DFT results

Crystal, Space group, Case, Theory, Remark, Result, expt.
ZrSnSi2Se6, R3, "start: r²SCAN, carriers: holes", "G0W0 from r2SCAN, with spin-orbit coupling where it matters, at 300 K", -, density-of-states mass of the holes by G0W0 4.75 mₑ, -
LiAg3, "I4/mmm, #139", spin-orbit: if heavy, "phonons alone in r2SCAN, at 300 K", -, "phonon-limited resistivity at 300 K in r2SCAN, with any correction for spin-orbit coupling 3.75 μΩ cm; mean free path of electrons at 300 K in r2SCAN, with any correction for spin-orbit coupling 27.9 nm", -
GaTh3N5, "P4/ncc, #130", -, r2SCANh, -, volume 14.9 Å³/atom, -
Cs5NiO4, "P21/c, #14", temperature: 300, Boltzmann equation in r2SCAN+U, without scattering by spins, mean lattice thermal conductivity in r2SCAN+U at 300 K 0.32 W/(m K); lattice thermal conductivity in its worst direction at 300 K by the Boltzmann equation in r2SCAN+U 0.27 W/(m K); ratio of the best direction's lattice thermal conductivity to the worst's at 300 K by the Boltzmann equation in r2SCAN+U 1.44, -
Cr4C3N, "Fmm2, #42", "(311) surface, no spin", DFT (r2SCAN), -, surface energy 3.78 J/m2, -
AlWO4, C2/m, "temperature: 300, grain: 20", r2SCAN+U, -, lattice thermal conductivity along c at 300 K by the Boltzmann equation in r2SCAN+U 26.91 W/(m K), -
TiMnCo4Zn2, "P4/mmm, #123", (210) surface, DFT-PBEsol, -, surface energy 2.65 J/m2, -
tellurobismuthite (Bi2Te3), -, temperature: 300, r2SCAN+rVV10, -, lattice thermal conductivity in its best direction at 300 K by the Boltzmann equation in r2SCAN 2.21 W/(m K); mean lattice thermal conductivity with one isotope of each element at 300 K by the Boltzmann equation in r2SCAN 1.73 W/(m K); share of the heat-carrying phonons' scattering that is by four-phonon collisions at 300 K by the Boltzmann equation in r2SCAN 8.8 %; free path beyond which half of the heat is carried at 300 K by the Boltzmann equation in r2SCAN 23.5 nm; lattice thermal conductivity along a at 300 K by the Boltzmann equation in r2SCAN 2.21 W/(m K); lattice thermal conductivity along b at 300 K by the Boltzmann equation in r2SCAN 2.21 W/(m K), "thermal conductivity 2 W/(m K) (single crystal, 2.3e+19 carriers per cm³, in the basal plane, 300 K, n-type)"